Calculated properties

- orthorhombic MgRb2I3Cl (space group Immm): r2SCAN+D3(BJ)-ATM mean electronic relative permittivity 3.070, long-wavelength refractive index (mean over directions) 1.752
- tetragonal TiZrCl4F2 (space group I4/mmm): vdW-DF-C09 (remark: doubtful: it includes the strain energy of another functional's geometry) energy of mixing from ZrTiF6 and ZrTiCl6 in the Fm-3m structure -18.83 meV/atom
- Zr2Ta2C3Si (space group Imm2): r2SCAN+SOC (remark: doubtful: it includes the strain energy of another functional's geometry) formation energy -0.50 eV per atom
- bixbyite indium sesquioxide: DFT-HSE06 (remark: doubtful: it includes the strain energy of another functional's geometry) formation energy -1.63 eV per atom; vs lab value: formation enthalpy -930.9 kJ/mol (298 K)
- monoclinic Al2NiCo (space group Cm): MACE-MPA-0 (machine-learned potential) lowest optical phonon at the zone centre (negative if imaginary) 140.2 cm⁻¹
- CaYNi2As2 (space group P-3m1): PET-OMat-S (machine-learned potential) lowest optical phonon at the zone centre (negative if imaginary) 84.68 cm⁻¹
- rhombohedral NbLi3S3Te (space group R3m), (0001) biaxial strain, ε∥ = +2%, ε⊥ = 0: DFT-PBEsol static dielectric constant 4.5
- cubic W2TiTa (space group Fm-3m): DFT-r2SCAN volume 16.4 Å³ per atom